First-principles data

[MACE-MPA-0 (machine-learned potential)] KLa2FeO6 (R-3): lowest optical phonon at the zone centre (negative if imaginary) = 106.8 cm⁻¹
[HSE06+D3(BJ)] monoclinic Y4O4I3Br (Cm, #8): lowest optical phonon at the zone centre (negative if imaginary) = 11.98 cm⁻¹
[PET-OMat-S (machine-learned potential)] cubic MgLaAuGa (F-43m, #216): lowest optical phonon at the zone centre (negative if imaginary) = 66.25 cm⁻¹
[DFT-HSE06] tetragonal V2MoRu (P4/mmm, #123): lowest optical phonon at the zone centre (negative if imaginary) = 149.8 cm⁻¹
[DFT-r2SCAN] rhombohedral Ca2Pd3Si (R-3m, #166), (11-20) plane strained biaxially by +1%: lowest optical phonon at the zone centre (negative if imaginary) = 81.35 cm⁻¹
[DFT-PBEsol] W4MoC4 (I4/m), on the lattice of Ta4MoC4: lowest optical phonon at the zone centre (negative if imaginary) = 59.89 cm⁻¹
[DFT-HSE06] monoclinic Ag2Na3H5 (C2/m, #12): lowest optical phonon at the zone centre (negative if imaginary) = -475.3 cm⁻¹
[MACE-MPA-0+D3(BJ) (machine-learned potential)] monoclinic InAlTe3 (P2_1/m, #11), +2.4% [010]/[001] shear strain: lowest optical phonon at the zone centre (negative if imaginary) = 27.27 cm⁻¹
[PET-MAD-S 1.6+D3(BJ) (machine-learned potential)] SrCdNBr (R-3m): lowest optical phonon at the zone centre (negative if imaginary) = 17.77 cm⁻¹
[SevenNet-l3i5 (machine-learned potential)] Ba2CaRuO6 (I4/m) (remark: not the ground state): lowest optical phonon at the zone centre (negative if imaginary) = 37.12 cm⁻¹
[DFT (LDA)] cubic CaAg2In (Fm-3m, #225), at 3 gigapascals: lowest optical phonon at the zone centre (negative if imaginary) = 89.92 cm⁻¹
[PET-OMAD-S+D3(BJ) (machine-learned potential)] Ca3S2Te (P-3m1): lowest optical phonon at the zone centre (negative if imaginary) = 103.4 cm⁻¹